Within DFT (r2SCAN), the (103) Ta2La3N6 surface (I4/mmm) (terminated by La over 2 N) is found to have a workfunction of 2.9 eV.
An interstitial hydrogen atom in HfAgCsTe3 (P21/m) (growth conditions most conducive to defect formation) was studied in r²SCAN+rVV10 with HSE06 band edges (remark: further charges may be stable), where its formation energy for EF in the middle of the band gap equals 1.49 eV.